Calculated properties

| Compound | Method | Remark | Segregation energy from the same defect in bulk NiSi (negative if bound) [eV] |
|---|---|---|---|
| diffusion of the interstitial B along the (011) twin boundary in MnP-type NiSi | r²SCAN | not checked against measurements | -0.50 |